First-principles data

## Mg$_{3}$IrCu(100) slab (space group No. 63), 8.9 Å film
hybrid DFT (HSE06) results
remark: doubtful: it includes the strain energy of another functional's geometry
surface energy per unit area: 1.10 J/m²

## Ag$_{2}$CuSbTe$_{4}$(100) slab (space group No. 121), 6.2 Å film
SevenNet-l3i5 (machine-learned potential) results
surface energy per unit area: 0.27 J/m²

## Pb$_{2}$CdS$_{3}$(100) slab (space group No. 44), 10.6 Å film
DFT (LDA) results
remark: doubtful: it includes the strain energy of another functional's geometry
surface energy per unit area: 0.63 J/m²

## WSi2C3 (space group Imm2), (010) surface, 4.8 Å film
hybrid DFT (HSE06) results
remark: doubtful: it includes the strain energy of another functional's geometry
surface energy per unit area: 1.51 J/m²

## CaAuAgIn (space group F-43m), (110) surface, 9.8 Å film
DFT (LDA) results
remark: doubtful: it includes the strain energy of another functional's geometry
surface energy per unit area: 0.88 J/m²

## YScCu$_{2}$O$_{4}$(11$\bar{2}$0) slab (space group No. 164), 5.0 Å film
DFT-PBEsol results
surface energy per unit area: 1.07 J/m²

## La3AlO (space group Cmcm), (100) surface, 7.6 Å film
SevenNet-l3i5 (machine-learned potential) results
surface energy per unit area: 0.35 J/m²

## NaHgSe(010) slab (space group No. 12), 5.4 Å film
HSE12 results
remark: doubtful: it includes the strain energy of another functional's geometry
surface energy per unit area: 0.19 J/m²

## HfSb2 (space group I4/mcm), (101) surface, 11.3 Å film
sX-LDA results
remark: doubtful: it includes the strain energy of another functional's geometry
surface energy per unit area: 1.33 J/m²

## ZrAgAl(110) slab (space group No. 63), 9.1 Å film
rev-vdW-DF2 results
remark: doubtful: it includes the strain energy of another functional's geometry
surface energy per unit area: 1.85 J/m²

## Cd$_{2}$Hg$_{2}$STe$_{3}$(11$\bar{2}$0) slab (space group No. 160), 11.2 Å film
SCAN+rVV10 results
remark: doubtful: it includes the strain energy of another functional's geometry
surface energy per unit area: 0.25 J/m²

## beta-cobalt metal(111) slab, 10.0 Å film
DFT (LDA) results
surface energy per unit area: 2.73 J/m²
experiment: Co (Fm-3m): mean surface energy 2.282 J/m² (high temperature, near melting point)

## MgTi$_{4}$Rh$_{5}$(110) slab (space group No. 123), 6.6 Å film
hybrid DFT (HSE06) results
remark: doubtful: it includes the strain energy of another functional's geometry
surface energy per unit area: 1.70 J/m²

## Fe2PtPdNi2 (space group P4/mmm), (101) surface, 7.7 Å film
DFT (LDA) results
remark: doubtful: it includes the strain energy of another functional's geometry
surface energy per unit area: 2.67 J/m²

## Sc$_{2}$S$_{3}$ (scandium sesquisulfide) (space group No. 70), (001) slab, 5.5 Å film
DFT-PBEsol results
surface energy per unit area: 0.67 J/m²

## K5AuCl4 (space group C2/m), (010) surface, 8.9 Å film
PET-OMat-S (machine-learned potential) results
surface energy per unit area: 0.22 J/m²

## HgSbTeI(010) slab (space group No. 8), 8.5 Å film
DFT (r2SCAN) results
surface energy per unit area: 0.25 J/m²

## K$_{2}$CdSnS$_{4}$(100) slab (space group No. 121), 15.4 Å film
HSE12s results
remark: doubtful: it includes the strain energy of another functional's geometry
surface energy per unit area: 0.20 J/m²

## CaLaAuZn(110) slab (space group No. 216), 7.7 Å film
DFT-PBEsol results
surface energy per unit area: 0.87 J/m²

## Cd4HgS4Te (space group Imm2), (100) surface, 4.2 Å film
vdW-DF-cx results
remark: doubtful: it includes the strain energy of another functional's geometry
surface energy per unit area: 0.44 J/m²

## HfCu$_{2}$(10$\bar{1}$1) slab (space group No. 191), 6.7 Å film
DFT (r2SCAN) results
surface energy per unit area: 1.81 J/m²

## Ca2Cu2Sn (space group C2/c), (010) surface, 8.4 Å film
DFT (r2SCAN) results
surface energy per unit area: 0.85 J/m²

## TaV$_{2}$(10$\bar{1}$0) slab (space group No. 194), 13.1 Å film
MACE-MPA-0 (machine-learned potential) results
surface energy per unit area: 2.49 J/m²

## W$_{2}$Si(010) slab (space group No. 70), 4.2 Å film
DFT (r2SCAN) results
surface energy per unit area: 2.57 J/m²

## CaSn$_{2}$Se$_{3}$(010) slab (space group No. 12), 6.3 Å film
DFT (LDA) results
remark: doubtful: it includes the strain energy of another functional's geometry
surface energy per unit area: 0.77 J/m²

## PdAuSn (space group I4mm), (110) surface, 15.0 Å film
DFT (r2SCAN) results
surface energy per unit area: 0.51 J/m²

## Ti$_{2}$Ga(001) slab (space group No. 63), 6.8 Å film
DFT (r2SCAN) results
surface energy per unit area: 1.97 J/m²

## V$_{2}$WMo$_{2}$(10$\bar{1}$1) slab (space group No. 166), 7.2 Å film
r2SCAN+rVV10 results
surface energy per unit area: 3.77 J/m²

## Sc$_{2}$Mn$_{2}$Ga$_{2}$C(100) slab (space group No. 12), 4.3 Å film
hybrid DFT (HSE06) results
remark: doubtful: it includes the strain energy of another functional's geometry
surface energy per unit area: 0.39 J/m²

## Sc$_{3}$AsTe$_{2}$(010) slab (space group No. 15), 18.0 Å film
DFT (r2SCAN) results
surface energy per unit area: 1.18 J/m²

## Ni$_{3}$CuAl$_{2}$(100) slab (space group No. 65), 6.9 Å film
MS-B86bl results
remark: doubtful: it includes the strain energy of another functional's geometry
surface energy per unit area: 2.24 J/m²

## Ba$_{4}$SSe$_{3}$(11$\bar{2}$0) slab (space group No. 166), 6.9 Å film
DFT (LDA) results
remark: doubtful: it includes the strain energy of another functional's geometry
surface energy per unit area: 0.86 J/m²